Calculated properties

hexagonal ReCoGe [P-62m] was studied in DFT (PBEsol), where its formation energy per atom equals 0.04 eV per atom.
Within PBEsol+D3(BJ), orthorhombic Na3PSe4 [Pmn21] (remark: doubtful: it includes the strain energy of another functional's geometry) is found to have a formation energy per atom of -0.64 eV per atom.